Simulation summary

r2SCAN meta-GGA predicts that RuPd$_3$Ni$_2$Si$_3$ [Amm2, orthorhombic] has an incompressibility of 202 GPa.

DFT-LDA gives AgPd$_2$Zn [P4/mmm, tetragonal] (P4/mmm before relaxation) an incompressibility of 179 GPa.

DFT (PBEsol) gives MnAl$_2$ [P4/mmm, tetragonal] an incompressibility of 109 GPa.

PET-OMAD-S (machine-learned potential) gives Pd$_3$InSnBi [R3, rhombohedral] an incompressibility of 99 GPa.